Calculated properties

According to BLYP, Lu substituting for Ca in Ba2CaAl2P4 (P-1) (1 in 4) (remark: doubtful: it includes the strain energy of another functional's geometry) has a ΔE<sub>sub</sub> of 0.29 eV.

At the r2SCAN level, a S-for-F substitution (site 1 of 2) in Ba<sub>2</sub>CdSe<sub>2</sub>F<sub>2</sub> (#115) (substitution level 1/8) shows a ΔE<sub>sub</sub> of 6.18 eV.